DFT results

r2SCAN gives BaCdO2 [Pnma] a density of 6.91 g/cm³, an energy above competing phases of -22 meV/atom and a cohesive energy of 4.25 eV/atom.
r2SCAN gives MgWN2 [P-6m2] a density of 9.95 g/cm³ and a cohesive energy of 5.77 eV/atom.